Computed values

Compound & Functional & Shortest Hf–N bond length between adsorbate and surface [Å] & Shortest Hf-Hf bond length at the adsorbate/surface interface [Å] & Shortest C–Hf bond length between adsorbate and surface [Å] & Shortest Cl–Hf bond length between adsorbate and surface [Å] & r$_{max}$(Hf–C), adsorbate-internal bonds [Å] & Longest intra-adsorbate C-C bond length [Å] \\
\hline
HfCpCl3 adsorbed on Hf/N-terminated HfN(100) & rev-vdW-DF2 & 2.30 & 3.09 & 2.79 & 2.54 & 2.54 & 1.43 \\